Calculated properties

With RPBE, we obtain for a regular Si-O bond near the interface of HfSiO$_{4}$ on Si(001) (0.1 Å into the Si from interface 1, the upper (001) face of Si against HfSiO4, total charge 0, reaction: among the atoms of Si-O + H2O, a step that breaks O-H and forms Si-O and O-H) (remark: one path at one site in one model; a more direct path may be much lower; not checked against measurements) a transition-state energy relative to the isolated neutral site and gas-phase H$_{2}$O of 2.33 eV.